Simulation summary

DFT (PBE) predicts that a neutral antimony self-interstitial in ordered Ga0.25Al0.75Sb0.5As0.5 (Amm2, no. 38) (supercell size: 32 atoms) has a computed energy separation between the highest filled and lowest empty states of 0.000 eV.